HSE06 gives one H atom captured in an O vacancy in a-InAlZnO_x (In:Al:Zn = 3:1:2) (EF at the CBM, chemical potentials referenced to ½O2 and ½H2) (remark: a learned potential made the glass; not checked against measurements) a standard deviation of the defect formation energy across sites (q = +1) of 0.59 eV.
HISS gives H_i defect in amorphous In-Mg-Zn oxide, cation ratio In:Mg:Zn = 3:1:2 (Fermi level at the conduction band edge, relative to ½H2) (remark: a learned potential made the glass; not checked against measurements; some of its traps are shallow in r2SCAN, and may ionise in a larger cell) a standard deviation of the defect formation energy across sites (q = -1) of 0.42 eV.